Computed values

| compound | system | functional | length of the Sb–N bond that is cleaved in the reaction [Å] | Sb-N Mayer bond order (bond broken by the reaction) | length of the Si–H bond that is cleaved in the reaction [Å] | Si-H Mayer bond order (bond broken by the reaction) | d(Sb–H) for the bond formed by the reaction [Å] | Sb-H Mayer bond order (bond formed by the reaction) |
|---|---|---|---|---|---|---|---|---|
| the product complex of the gas-phase ligand exchange Sb(N(CH3)2)3 + Si2H6 → SbH(N(CH3)2)2 + CH3N(CH3)SiH2SiH3 | singlet | ωB97X-D3(BJ) | 2.85 | 0.10 | 3.42 | 0.00 | 1.70 | 0.95 |